{"formula": "SnBr₂", "case": "atomically thin sheet", "xc": "PBEsol", "mean distance to the nearest neighbour [Å]": 2.980, "height between the outermost atoms [Å]": 3.329, "lattice constant a [Å]": 4.280, "mean distance from the Sn site to its 6 nearest neighbours [Å]": 2.980}
{"formula": "TiNbO₄", "sg": "P4̄m2", "case": "lattice parameters set to TiGeO₄ values", "xc": "PBE", "mean distance to the nearest neighbour [Å]": 1.911, "mean distance from the Nb site to its 4 nearest neighbours [Å]": 1.913}
{"formula": "ordered Ge₁.₅Si₁.₅N₄", "sg": "Pm", "case": "-3% [001] uniaxial strain, lateral dimensions fixed", "xc": "PBEsol", "mean distance to the nearest neighbour [Å]": 1.754, "shortest distance from N to its first shell of neighbours [Å]": 1.717, "longest distance from N to its first shell of neighbours [Å]": 1.833}
{"formula": "Al2SeS", "case": "sheet", "xc": "PBEsol", "mean distance to the nearest neighbour [Å]": 2.383, "height between the outermost atoms [Å]": 4.841, "lattice constant a [Å]": 3.633, "mean distance from the Al site to its 4 nearest neighbours [Å]": 2.433}
{"formula": "ordered SrHf₀.₅Ti₀.₅O₃", "sg": "Fm3̄m", "case": "(001) biaxial strain, ε_∥ = +2.4%, ε_⊥ = 0", "xc": "PBE", "mean distance to the nearest neighbour [Å]": 2.187, "shortest distance from O to its first shell of neighbours [Å]": 1.963, "longest distance from O to its first shell of neighbours [Å]": 2.118}
{"formula": "K₄ZnP₂", "sg": "R3̄m", "case": "(0001) biaxial strain, ε_∥ = +4.5%, ε_⊥ = 0", "xc": "PBEsol", "mean distance to the nearest neighbour [Å]": 2.850, "shortest distance from Zn to its first shell of neighbours [Å]": 2.204, "longest distance from Zn to its first shell of neighbours [Å]": 2.204}
{"formula": "L13 Pt₃Cu", "case": "lattice parameters set to Pt₃Pd values", "xc": "PBEsol", "mean distance to the nearest neighbour [Å]": 2.753, "mean distance from the Cu site to its 12 nearest neighbours [Å]": 2.759}
{"formula": "ordered Na₀.₅Li₀.₅TaO₃", "sg": "R3", "case": "+1.5% [0001] uniaxial strain, lateral dimensions fixed", "xc": "PBE", "mean distance to the nearest neighbour [Å]": 1.998, "shortest distance from Na to its first shell of neighbours [Å]": 2.340, "longest distance from Na to its first shell of neighbours [Å]": 2.573}